Formula  Symmetry  Case  Method  Remark  Lowest optical phonon at the zone centre (negative if imaginary) [cm⁻¹]
tetragonal Au2Ni4MnMgN2  I4/mmm, No. 139  -3% equibiaxial strain in (100)  DFT (PBEsol)  not the ground state  55.54